r2SCAN+rVV10 gives the (110) surface of zinc-blende SiGe (space group F-43m) (3.9 Å film, hydrogen-capped) (remark: doubtful: it includes the strain energy of another functional's geometry) a surface energy relative to the bulk and H2 molecules of 0.316 J/m².